Calculations on the gas-phase ion-pair formation e⁻ + AuMe2 → AuMe⁺ + CH3⁻ + e⁻ with PBE0-D3(BJ)//ωB97X-D3(BJ) (remark: not checked against measurements) yield a thermochemical threshold energy at 0 K of 10.52 eV.
Calculations on gaseous RhF5 with ωB97M-V//PBE0-D3(BJ) yield an energy of the broken-symmetry singlet relative to the triplet of 25.0 kJ/mol and an energy of the quintet relative to the triplet of 48.8 kJ/mol.